{"compound": "alpha-quartz O2Si", "system": "P substitutional on Si next to a C substitutional on O, charge state +1, C1 symmetry", "method": "DFT-r2SCAN", "mean separation of the defect's phosphorus atom from 3 neighbouring oxygen atoms [Å]": 1.538, "length of the defect's C-P bond [Å]": 1.712, "net μ_spin [μB]": 2}
{"compound": "MoP", "space_group": "P-6m2", "system": "free-standing 0.8 nm thick (0001) film, 5 atomic layers, both faces Mo-terminated, with 5.5 N atoms/nm² adsorbed in an ordered layer on the top face", "method": "RPBE on rescaled r²SCAN geometries", "remark": "not checked against measurements", "surface binding energy per adsorbed N atom with respect to ½ N2 (negative if favourable, not ZPE-corrected) [eV]": -1.79}
{"compound": "a-InGaZnO4 (cooling rate 3 K/ps)", "system": "O atom (bonded to 2 In and 1 Ga; 3.71 Å from the defect) at interstitial H (charge +1; as a hydroxyl; nearest metals Zn at 2.4 Å, In at 2.7 Å, Zn at 2.9 Å, Ga at 3.0 Å and Zn at 3.0 Å)", "method": "LAK on r²SCAN geometries", "remark": "such values missed their lab check; a learned potential made the glass; includes a lasting rearrangement of the glass", "¹⁷O QCC (C_Q) [MHz]": 4.58}
{"compound": "gaseous Ir(MeCp)(C2H4)⁻", "system": "doublet, anion of: (ethylene)(methylcyclopentadienyl)iridium", "method": "ωB97X-D3(BJ)", "zero-point energy [eV]": 4.430}